DFT results

Crystal	Theory	Remark	Result
Fm-3m Cu(111)/I-42d ZnGeP2(110) interface	r2SCAN+rVV10	this method failed a lab check: work of separation	work of separation W_sep 2.02 J m⁻²
polar orthorhombic hafnia-type ZrO2(100)–Rh(111) interface	r2SCAN+rVV10	this method failed a lab check: a work of adhesion's change between two substrates	work of separation W_sep 1.49 J m⁻²; W_adh (upper limit 2 × metal surface energy) 1.49 J m⁻²; equilibrium wetting angle θeq 116 deg
P4mm BaTiO3(100) on P63/mmc MgMoN2(10-12)	r2SCAN+rVV10	-	work of separation W_sep 1.92 J m⁻²; minimum distance across the interface d_min 1.85 Å
P21/c Ca3WO6(010) on Pnnm RuSb2(110)	r2SCAN+rVV10	-	work of separation W_sep 0.771 J m⁻²; minimum distance across the interface d_min 2.03 Å; interface dipole (ID) -0.612 eV
Cmcm YGe3(001)/P-3m1 TiSe2(0001) interface	r2SCAN+rVV10	-	work of separation W_sep 0.705 J m⁻²; minimum distance across the interface d_min 2.74 Å; Φ(YGe3) − Φ(TiSe2) -1.34 eV
P4/nmm SrHBr(001) on Pm-3m SrTiO3(100)	r2SCAN+rVV10	-	work of separation W_sep 0.308 J m⁻²; minimum distance across the interface d_min 2.97 Å; interface dipole (ID) -0.0150 eV
P63/mmc La(0001)/R-3 ScCl3(0001) interface	r2SCAN+rVV10	this method failed a lab check: work of separation	work of separation W_sep 0.829 J m⁻²
corundum-type Al2O3(0001)–Pt3Sn(111) interface	r2SCAN+rVV10	this method failed a lab check: a work of adhesion's change between two substrates	work of separation W_sep 1.21 J m⁻²; W_adh (upper limit 2 × metal surface energy) 1.21 J m⁻²; equilibrium wetting angle θeq 107 deg
Fm-3m Al(100)/Pnma SrNbO3(010) interface	r2SCAN+rVV10	-	work of separation W_sep 1.90 J m⁻²; minimum distance across the interface d_min 1.92 Å; Φ(Al) − Φ(SrNbO3) 2.36 eV
P63/m Si3N4(10-10) on C2/m Gd3BiO3(100)	r2SCAN+rVV10	-	work of separation W_sep 1.92 J m⁻²; minimum distance across the interface d_min 1.66 Å; interface dipole (ID) 1.19 eV
P63/mmc BaAgP(0001) on Fd-3m Si(100), fit 3	r2SCAN+rVV10	-	work of separation W_sep 1.31 J m⁻²; minimum distance across the interface d_min 2.30 Å; interface dipole (ID) -3.11 eV
R-3 Mo3Te4(10-11) on P63/mcm Ti5Si3(10-10), fit 2	r2SCAN+rVV10	-	work of separation W_sep 2.18 J m⁻²; minimum distance across the interface d_min 2.55 Å; Φ(Mo3Te4) − Φ(Ti5Si3) 1.42 eV